formula & space group & theory & mean atomic volume [Å³ per atom] \\
\hline
monoclinic RuOF & P2$_{1}$/c, #14 & r2SCAN meta-GGA & 11.0 \\